Calculations on the (100) face of Cs1 H2 O2 P1 (Pnma) (12.7 Å film) with WC (remark: doubtful: it includes the strain energy of another functional's geometry) yield a surface energy per unit area of 0.12 J/m².
With r2SCAN, we obtain for the (101) face of Ca1 Cu4 Zn4 (I4/m) (15.1 Å film) a surface energy per unit area of 1.28 J/m².
With HSE12, we obtain for the (100) face of Co4 Mn1 Ni4 (I4/mmm) (7.4 Å film) (remark: doubtful: it includes the strain energy of another functional's geometry) a surface energy per unit area of 1.95 J/m².
With PET-MAD-S 1.6 (machine-learned potential), we obtain for the (10-11) face of Hg1 Pb2 Sr4 (R-3m) (9.6 Å film) a surface energy per unit area of 0.75 J/m².
With SevenNet-0 (machine-learned potential), we obtain for the (11-20) surface of Ba2AuP (R3m) (4.6 Å film) a surface energy per unit area of 0.49 J/m².
Calculations on the (001) face of In1 Nb1 Ti2 (Cmcm) (7.1 Å film) with HSE06 (remark: doubtful: it includes the strain energy of another functional's geometry) yield a surface energy per unit area of 2.02 J/m².
With r2SCAN+SOC, we obtain for the (100) surface of Au2In2Bi (Cmc21) (6.4 Å film) (remark: doubtful: it includes the strain energy of another functional's geometry) a surface energy per unit area of 0.54 J/m².
Calculations on the (110) surface of Mg4La2PtAg (Amm2) (5.8 Å film) with PBEsol yield a surface energy per unit area of 1.12 J/m².